{"formula": "FeCo9", "sg": "P4/m, tetragonal", "xc": "r²SCAN", "shear modulus [GPa]": 89, "Young's modulus [GPa]": 234}
{"formula": "LiVFeGe", "sg": "F-43m", "xc": "r²SCAN", "shear modulus [GPa]": 78, "Young's modulus [GPa]": 169}
{"formula": "LiAlSi2O6", "sg": "C2/c, monoclinic", "xc": "r²SCAN", "shear modulus [GPa]": 85, "Young's modulus [GPa]": 215, "measured": "shear modulus = 72 GPa (spodumene, single crystal, 298 K, isotropic aggregate value); LiAlSi2O6 (keatite type, P41212): Young's modulus = 118 GPa (ceramic)"}
{"formula": "CsZnBi", "sg": "P63/mmc, hexagonal", "xc": "r2SCAN+rVV10", "shear modulus [GPa]": 15, "Young's modulus [GPa]": 38}
{"formula": "Sr3Cu4O8", "sg": "Ibam, orthorhombic", "xc": "r2SCAN+U", "shear modulus [GPa]": 36, "Young's modulus [GPa]": 97}
{"formula": "SrPtH4", "sg": "C2/c, monoclinic", "xc": "r2SCAN+rVV10", "shear modulus [GPa]": 22, "Young's modulus [GPa]": 56}
{"formula": "TiTa4N6", "sg": "P6322", "xc": "r²SCAN", "shear modulus [GPa]": 204, "Young's modulus [GPa]": 498}
{"formula": "lanthanum chromate(V)", "sg": "P21/c, monoclinic", "xc": "r2SCAN+U", "shear modulus [GPa]": 43, "Young's modulus [GPa]": 115}
{"formula": "TiSn", "sg": "P63/mmc, hexagonal", "xc": "r²SCAN", "shear modulus [GPa]": 31, "Young's modulus [GPa]": 84}
{"formula": "CsNbO2F2", "sg": "Pc, monoclinic", "xc": "GGA-PBEsol", "shear modulus [GPa]": 23, "Young's modulus [GPa]": 60}
{"formula": "Cd2In6Sn2AsP9", "sg": "P2, monoclinic", "xc": "r2SCAN+rVV10", "shear modulus [GPa]": 32, "Young's modulus [GPa]": 83}
{"formula": "Ge2SbAs3", "sg": "P3m1, trigonal", "xc": "r2SCAN+rVV10", "shear modulus [GPa]": 18, "Young's modulus [GPa]": 44}